Simulation summary

formula, method, remark, rate per path of exchange with a surface atom (25 °C) [s⁻¹], rate per path of exchange with a surface atom (100 °C) [s⁻¹], rate per path of exchange with a surface atom (250 °C) [s⁻¹], rate per path of exchange with a surface atom (400 °C) [s⁻¹]
isolated Ru adatom on two pseudomorphic Cu layers grown on Ru(0001), transition-state theory on PBEsol, "not checked against measurements; the adatom is metastable, as it's lower once it enters or rearranges the surface; the added element's arrangement is assumed; the prefactor is assumed, and may be tenfold off", 4e+09, 2.2e+10, 1.6e+11, 5.4e+11
a single W adatom on W(110) with Cu in a quarter of its top layer, transition-state theory on RPBE with r2SCAN+rVV10's prefactor, "not checked against measurements; the added element's arrangement is assumed; the prefactor is assumed, and may be tenfold off", 0.00027, 0.44, 2000, 210000
isolated Rh adatom on Rh(111) with 0.25 ML of Si substituted into the surface layer, transition-state theory on RPBE with PBEsol's prefactor, "not checked against measurements; the added element's arrangement is assumed; the prefactor is assumed, and may be tenfold off", 0.90, 300, 220000, 8.5e+06
isolated Ru adatom on Cu(111) whose top layer contains Pb at a fraction of 1/4, transition-state theory on RPBE with r2SCAN+rVV10's prefactor, "not checked against measurements; the adatom is metastable, as it's lower once it enters or rearranges the surface; functionals disagree on its spin; the added element's arrangement is assumed; the prefactor is assumed, and may be tenfold off", 3.1e-05, 0.080, 600, 85000